First-principles data

GaAs(110) (initially clean) + 4.4 HF(ads) per nm², 1.35 nm² supercell / r²SCAN+rVV10 / mean net atomic charge (Bader) of added F with 1 Ga neighbors -0.74 e / d_F-Ga (avg.), added F bound to 1 Ga 1.772 angstrom
4H-SiC(0001), with one H on each top Si atom, after adsorbing 4.1 H per nm², 0.98 nm² cell / r²SCAN+rVV10 (remark: a rebuilt layer, which a real surface needn't reach; on the hexagonally stacked one of this polytype's two terraces) / mean net atomic charge (Bader) of added H with 1 C neighbors 0.02 e / d_H-C (avg.), added H bound to 1 C 1.089 angstrom
previously adsorbate-free (110) face of rutile-structure TiO₂ loaded with 2.6 HBr per square nanometer, 1.15 nm² supercell / r²SCAN+rVV10 (remark: sensitive to the slab's thickness) / mean net atomic charge (Bader) of added Br with 1 Ti neighbors -0.53 e / d_Br-Ti (avg.), added Br bound to 1 Ti 2.452 angstrom
F-covered Ge(100) at 3.1 F atoms/nm², starting from the clean p(2×2) buckled-dimer surface, 1.28 nm² supercell / r²SCAN+rVV10 / mean net atomic charge (Bader) of added F with 1 Ge neighbors -0.71 e / d_F-Ge (avg.), added F bound to 1 Ge 1.748 angstrom
initially clean Al(111) after adsorption of 7.3 O atoms per nm², 0.83 nm² supercell / r²SCAN+rVV10 / average Bader charge of added O at an fcc hollow site, bonded to 3 Al -1.81 e / d_avg(O–Al) for fcc-hollow O adatoms each bound to 3 Al 1.815 angstrom
HCl-treated amorphous InGaZnO₄ (bare before treatment, 1.7 HCl/nm² adsorbed), 1.16 nm² supercell / r²SCAN+rVV10 (remark: a rebuilt layer, which a real surface needn't reach; one patch of a glass that a learned potential made) / mean net atomic charge (Bader) of added Cl with 1 Ga neighbors -0.60 e / d_Cl-Ga (avg.), added Cl bound to 1 Ga 2.146 angstrom
initially bare a-HfO₂ after replacement of 2.5 O/nm² with Br (2 Br per O replaced), 1.20 nm² supercell / r²SCAN+rVV10 (remark: a rebuilt layer, which a real surface needn't reach; one patch of a glass that a learned potential made) / mean net atomic charge (Bader) of added Br with 2 Hf neighbors -0.65 e / d_Br-Hf (avg.), added Br bound to 2 Hf 2.804 angstrom
Cl-terminated Si(100)-(2×1), one Cl per dimer atom, after substituting F for 5.1 Cl per nm², 1.18 nm² supercell / r²SCAN+rVV10 / mean net atomic charge (Bader) of added F with 1 Si neighbors -0.87 e / d_F-Si (avg.), added F bound to 1 Si 1.602 angstrom
Si₀.₅Ge₀.₅(100)-(2×1) with one H per dimer atom, after substituting Cl for 4.9 H per nm², 1.23 nm² supercell / r²SCAN+rVV10 (remark: one random arrangement of the alloy) / mean net atomic charge (Bader) of added Cl with 1 Si neighbors -0.76 e / d_Cl-Si (avg.), added Cl bound to 1 Si 2.059 angstrom
restructured clean β-Ga₂O₃(010) after O-to-Cl exchange of 0.7 O nm⁻² at 2 Cl per O removed, 1.37 nm² supercell / r²SCAN+rVV10 (remark: a rebuilt layer, which a real surface needn't reach) / mean net atomic charge (Bader) of added Cl with 2 Ga neighbors -0.58 e / d_Cl-Ga (avg.), added Cl bound to 2 Ga 2.377 angstrom
AlN(101̄0), starting from the clean surface, with 3.2 N per nm² each exchanged for 3 F, 0.93 nm² supercell / r²SCAN+rVV10 / mean net atomic charge (Bader) of added F with 1 Al neighbors -0.87 e / d_F-Al (avg.), added F bound to 1 Al 1.641 angstrom
initially bare α-quartz SiO2(0001), closed by siloxane bridges, after adsorbing 0.7 HBr per nm², 1.44 nm² cell / r²SCAN+rVV10 (remark: a rebuilt layer, which a real surface needn't reach) / mean net atomic charge (Bader) of added H with 1 O neighbors 0.64 e / d_H-O (avg.), added H bound to 1 O 0.972 angstrom
initially bare c-TaN(100), with 7.8 N per nm² each exchanged for 3 F, 0.77 nm² supercell / r²SCAN+rVV10 (remark: a rebuilt layer, which a real surface needn't reach; r2SCAN+rVV10's magnetism here may be an artefact; the slab may be too thin; the starting surface has a lower form) / mean net atomic charge (Bader) of added F with 2 Ta neighbors -0.72 e / d_F-Ta (avg.), added F bound to 2 Ta 2.100 angstrom
GaN(101̄0) (initially clean) + 6.1 HF(ads) per nm², 0.99 nm² supercell / r²SCAN+rVV10 / mean net atomic charge (Bader) of added H with 1 N neighbors 0.44 e / d_H-N (avg.), added H bound to 1 N 1.026 angstrom
initially clean bixbyite In₂O₃(111) after adsorption of 3.4 HF/nm², 1.78 nm² supercell / r²SCAN+rVV10 (remark: a rebuilt layer, which a real surface needn't reach) / mean net atomic charge (Bader) of added H with 1 O neighbors 0.62 e / d_H-O (avg.), added H bound to 1 O 0.976 angstrom
initially bare Ir(111), after adsorbing 1.3 Br per nm², 0.76 nm² cell / r²SCAN+rVV10 / average Bader charge of added Br at an fcc hollow site, bonded to 3 Ir -0.21 e / d_avg(Br–Ir) for fcc-hollow Br adatoms each bound to 3 Ir 2.595 angstrom
InP (110) surface, bare before adsorption, with 2.7 × 10¹⁴ H atoms/cm² adsorbed, 1.47 nm² supercell / r²SCAN+rVV10 / mean net atomic charge (Bader) of added H with 1 In neighbors -0.32 e / d_H-In (avg.), added H bound to 1 In 1.724 angstrom
initially bare m-ZrO₂(1̄11) at an oxygen replacement density of 0.8 nm⁻², with 2 F taking the place of each O, 1.33 nm² supercell / r²SCAN+rVV10 / mean net atomic charge (Bader) of added F with 1 Zr neighbors -0.78 e / d_F-Zr (avg.), added F bound to 1 Zr 2.061 angstrom
initially bare RuAl(110), after adsorbing 1.0 I per nm², 1.00 nm² cell / r²SCAN+rVV10 (remark: its electronic state is in doubt; r2SCAN+rVV10's magnetism here may be an artefact) / mean net atomic charge (Bader) of added I with 2 Ru neighbors -0.30 e / d_I-Ru (avg.), added I bound to 2 Ru 2.700 angstrom
a rearranged form of fluorinated wurtzite ZnO(10-10), with F, after adsorbing 1.5 HF per nm², 1.34 nm² cell / r²SCAN+rVV10 (remark: a rebuilt layer, which a real surface needn't reach) / mean net atomic charge (Bader) of added H with 1 O neighbors 0.61 e / d_H-O (avg.), added H bound to 1 O 0.969 angstrom
a rearranged form of bare β-Si3N4(0001), after replacing 4.0 N per nm² by 3 Cl each, 1.50 nm² cell / r²SCAN+rVV10 (remark: a rebuilt layer, which a real surface needn't reach) / mean net atomic charge (Bader) of added Cl with 1 Si neighbors -0.77 e / d_Cl-Si (avg.), added Cl bound to 1 Si 2.030 angstrom
initially clean Cu(111) after adsorption of 13.7 N atoms per nm², 0.66 nm² supercell / r²SCAN+rVV10 (remark: a rebuilt layer, which a real surface needn't reach) / mean QTAIM charge of added nitrogen bonded to 6 neighbouring Cu, with at least one such neighbour more than 0.6 Å above it -1.32 e / mean N–Cu bond distance for added N coordinated to 6 Cu and lying more than 0.6 Å below at least one of them 1.909 angstrom
initially clean W(110) after adsorption of 7.1 Cl atoms per nm², 0.85 nm² supercell / r²SCAN+rVV10 / mean net atomic charge (Bader) of added Cl with 3 W neighbors -0.61 e / d_Cl-W (avg.), added Cl bound to 3 W 2.586 angstrom
initially bare Pt(111), after adsorbing 15.0 O per nm², 0.80 nm² cell / r²SCAN+rVV10 (remark: a rebuilt layer, which a real surface needn't reach; r2SCAN+rVV10's magnetism here may be an artefact) / mean net atomic charge (Bader) of added O with 3 Pt neighbors -0.80 e / d_O-Pt (avg.), added O bound to 3 Pt 2.030 angstrom